First-principles data

We ran Boltzmann equation in PET-MAD, on a structure that the potential relaxed and DFT didn't on rhombohedral Ca3TeO6 (R-3, #148) (temperature: 300) and found that its share of the lattice thermal conductivity that is tunnelling between modes at 300 K by the Boltzmann equation in a learned potential is 4.33 %, its share of the heat-carrying phonons' scattering that is by four-phonon collisions at 300 K by the Boltzmann equation in a learned potential is 2.5 %, its free path beyond which half of the heat is carried at 300 K by the Boltzmann equation in a learned potential is 63.9 nm, its lattice thermal conductivity along a at 300 K by the Boltzmann equation in a learned potential is 9.35 W/(m K), its lattice thermal conductivity along b at 300 K by the Boltzmann equation in a learned potential is 9.35 W/(m K) and its lattice thermal conductivity along c at 300 K by the Boltzmann equation in a learned potential is 7.94 W/(m K).
We ran DFT-r2SCAN on trigonal K2TeO3 (P-3, #147) and found that its bulk modulus is 27 GPa.
We ran phonons at Γ and the response to a field (r2SCAN+rVV10) on orthorhombic ScBiS3 (Pnma, #62) (temperature: 600, bands: hse06, carriers: holes, doping: 19) and found that its static permittivity, as AMSET was given it is 26.1 and its polar phonon's effective energy is 30 meV.
When orthorhombic BaSi6N8 (Imm2, #44) is calculated with DFT-HSE06, the theoretical least direct gap is 4.93 eV.
We ran DFT-r2SCAN on cubic SnCr4S8 (F-43m, #216) and found that its largest atomic moment is 2.67 μB, its magnetisation is 0.00 T and its lead of parallel spins over the best other order is -6 meV per magnetic atom.
We ran r2SCAN+D4 on trigonal GeSiTe3 (P-31m, #162) and found that its energy of formation is -0.06 eV per atom.
We ran DFT-r2SCAN on orthorhombic Ti4CO (Imma, #74) and found that its shear modulus is 92 GPa and its Young's modulus is 233 GPa.
When tetragonal ordered Cd0.2Zn0.8O (I-4m2, #119) is calculated with DFT-r2SCAN, the density is 5.99 g/cm³, the energy above competing phases is 38 meV/atom and the cohesive energy is 3.64 eV/atom.